Calculated properties

[PBEsol+D3(BJ)] rock salt lithium hydride(001), 16.1 Å thick layer: electron affinity = 1.66 eV
[DFT-PBEsol] ordered Hf1.5Ti0.5N(010) (Amm2, no. 38), 7.5 Å thick layer: mean distance to the nearest neighbour = 2.141 Å, distance between the film's outermost nuclei = 6.509 Å, shortest distance between two atoms = 2.091 Å